Computed values

1. Si3H8(ads) → SiH3SiHSiH3(ads) + H(ads) on Ti5Si3(0001) with mixed Si/Ti termination: optB88-vdW//rev-vdW-DF2 (remark: the same calculation in rev-vdW-DF2 missed its lab check; the program warned about an electronic state; it probably has a faster way to split) activation barrier from the adsorbed reactant 0.26 eV, energy of the transition state relative to the gas-phase reactant -2.27 eV
2. O vacancy in the vicinity of the a-SiO2/a-ZrO2 interface, 5.6 Å into the amorphous SiO2 from interface 2, at a site bonded to 2 Si: r2SCAN (remark: one site in one model; a metastable level in HSE06; includes a wider rearrangement of the stack; the same calculation in HSE06 missed its lab check) transition level above valence band of amorphous ZrO2 (+1/0) 1.53 eV
3. amorphous oxide with a metal composition of In:Ga:Zn = 10:1:1, O atom (bonded to 2 In and 1 Zn; 3.06 Å from the defect) at interstitial H (charge -1; as H on metal; nearest metals Zn at 1.8 Å, In at 1.9 Å, In at 2.9 Å, In at 3.3 Å and In at 3.4 Å): LAK on r2SCAN geometries (remark: such values missed their lab check; a learned potential made the glass; the structure isn't a minimum in HSE06; usually not the lowest form at this charge) quadrupole coupling C_Q of ¹⁷O 2.09 MHz
4. monoclinic zirconium dioxide (space group P2_1/c), pair made of nitrogen on the oxygen site and scandium on the zirconium site (N_{O}–Sc_{Zr}), in its lowest form at each charge: HSE06 (remark: the supercell may bias an open shell's anisotropy; not checked against measurements) change in formation energy at a hydrostatic volume change of -1.5% (charge +1, Fermi level at the valence band top) 33 meV, change in formation energy at a hydrostatic volume change of +1.5% (charge +1, Fermi level at the valence band top) -27 meV, change in formation energy at -2% biaxial strain in the (001) plane (charge +1, Fermi level at the valence band top) -35 meV, change in formation energy at +2% biaxial strain in the (001) plane (charge +1, Fermi level at the valence band top) -65 meV, change in formation energy at -1% strain under uniaxial stress along [100] (charge +1, Fermi level at the valence band top) 23 meV, change in formation energy at +1% strain under uniaxial stress along [100] (charge +1, Fermi level at the valence band top) -21 meV